{"compound": "freestanding corundum-type Al₂O₃ (α phase, R3̄c) nanosheet with (011̄2) faces and a thickness of 8 cation layers", "system": "orientation given for a 4.8 × 4.8 × 13.0 Å bulk cell, each surface carrying 3 adsorbed H₂O per 24 Å²", "method": "PBEsol on r2SCAN+rVV10 geometries", "remark": "not checked against measurements", "formation energy from bulk corundum (α, R3̄c) and free H₂O molecules at 0 K [meV per cation]": -142.6}